Computed values

NbCo4Ag (F-43m, no. 216), H_{i}[0] center, 24-atom supercell
functional: hybrid DFT (HSE06)
remark: doubtful: the cells may be in different spin or electronic states, so their differences needn't come from the stated change
density of states within about 0.4 eV of the Fermi energy: 0.343 states/eV per atom
spin polarization ratio near the Fermi energy: -9.28 %

Mg2RhSi (P63/mmc, no. 194), (10-10) surface plane, 3.6 Å thick layer
functional: r2SCAN+SOC
remark: doubtful
density of states within about 0.2 eV of the Fermi energy: 0.319 states/eV per atom

Ca2InGaN2 (P4mm)
functional: hybrid DFT (HSE06)
density of states within about 0.4 eV of the Fermi energy: 0.080 states/eV per atom

Co3GaAl3 (R-3m, no. 166)
functional: OFR2
remark: doubtful: it includes the strain energy of another functional's geometry
E_f: -0.43 eV/atom

ordered Hg0.2Zn0.8S0.8Se0.2 (Cm, no. 8), V_{Zn}[0] center (site 4 of 4), 30-atom supercell
functional: DFT (r2SCAN)
average outward movement of the atoms coordinating the defect site: 0.049 Å
largest displacement magnitude among host-lattice atoms: 0.097 Å

ZrZnInAl (Pmmm, no. 47)
functional: hybrid DFT (HSE06)
density of states within about 0.4 eV of the Fermi energy: 0.226 states/eV per atom

CuIrS2 (P21/m), (100) surface, 11.8 Å film
functional: DFT (PBEsol)
conduction band minimum below the vacuum level: 4.56 eV

Mg2Ag2In (P4/mbm, no. 127)
functional: PET-OMat-S (machine-learned potential)
bulk modulus B: 55 GPa

Ta7Mo, thin (100)-oriented layer, ≈9-Å-thick layer, film plane {110} in the underlying cubic frame, outermost Mo exchanged for Cr
functional: DFT (PBEsol)
density of states within about 0.2 eV of the Fermi energy: 1.157 states/eV per atom

Tl2PtCl6 (thallium chloroplatinate) (Fm-3m, no. 225)
functional: HSEsol
calculated largest energy gap near the Fermi level: 2.753 eV
calculated energy separation between the highest filled and lowest empty states: 2.753 eV

CdHg2SeO6 (P-1, no. 2), (001) surface plane, 13.9 Å thick layer
functional: r2SCAN+rVV10
surface energy per unit area: 0.45 J/m2

Sc3Pt2 (P-3m1), (10-10) surface, 15.7 Å film
functional: r2SCAN+rVV10
remark: doubtful: it includes the strain energy of another functional's geometry
surface energy per unit area: 2.01 J/m2